Calculated properties

[r²SCAN] TiV6Mo2 (space group C2/m): net magnetic moment μ = 0.00 μB/atom
[r2SCAN+rVV10] GeS (space group P4/nmm): Ge 4s PDOS per atom integrated over occupied states = 1.9, barycentre of the filled part of the Ge 4s band referenced to the valence band edge Ev = -7.02 eV, Ge 4p PDOS per atom integrated over occupied states = 1.8, S 3p PDOS per atom integrated over occupied states = 4.5, barycentre of the filled part of the S 3p band referenced to the valence band edge Ev = -3.85 eV
[r²SCAN] FeCo14Zn intermetallic (space group Amm2): average Bader volume of Fe = 10.8 Å^3, average Bader volume of Co = 11.0 Å^3, average Bader volume of Zn = 11.1 Å^3
[r²SCAN] ZrPt5 intermetallic (space group Cmmm): intensity reflection coefficient at 450 nm = 56 %, intensity reflection coefficient at 550 nm = 58 %, intensity reflection coefficient at 633 nm = 57 %, intensity reflection coefficient at 650 nm = 57 %
[r2SCAN shifted to the HSE06 gap] tetragonal Pr2MoO6 (space group I4_1/acd): ordinary refractive index at 589 nm = 2.12, c-axis refractive index at 589 nm = 2.19
[r2SCAN+rVV10] YSeCl (space group Pmmn): m*h,a = 0.39 m_0, m*h,b = 0.75 m_0, mh* along c = 31 m_0
[r²SCAN] Ba3CaSi2 (space group Ibam): mean Bader effective charge QB of Ba = 1.11 e, mean Bader effective charge QB of Ca = 1.30 e, mean Bader effective charge QB of Si = -2.31 e
[r2SCAN+rVV10] C12H24CaCl2N6O7 (space group C2): calculated electronic band gap = 4.91 eV
[r²SCAN] orthorhombic Cu2GeSe3 (space group Imm2): modulus of elasticity in shear = 28.8 GPa, elastic modulus = 75.6 GPa, ν = 0.31, mass density = 5.60 g/cm^3, bulk modulus (K) = 67.7 GPa, universal anisotropy index A^U = 0.89 [expt.: density = 5.57 g/cm³]
[r²SCAN] Ti4GeAsN2 (space group P-6m2): free-carrier plasma energy without interband screening = 4.13 eV, minimum unscreened ħω_p over polarizations = 2.76 eV, lowest volume plasmon energy Ep = 16.46 eV, total solar absorptance of an opaque surface = 41 %, visible light transmission (VLT) through a 10 nm film = 22 %, hyperbolic bandwidth = 0.00 eV
[r²SCAN] gallium americium oxide (GaAm3O6) (space group Cmc2_1): average Bader volume of Ga = 9.4 Å^3, average Bader volume of Am = 17.7 Å^3, average Bader volume of O = 13.9 Å^3
[r²SCAN] Sc2VCo3 intermetallic (space group P6_3/mmc): volume-normalised absorption cross-section of a small spherical particle in water over 400–700 nm = 10 μm²/μm³, volume-normalised absorption cross-section of a small spherical particle in water over 700–1350 nm = 4.2 μm²/μm³